Calculated properties

Task: estimate the DFT (PBEsol) result for the (11-20) facet of rhombohedral SnGeTe2 in R3m, no. 160 (4.3-Å-thick slab).
Answer: E_vac − E_VBM 4.42 eV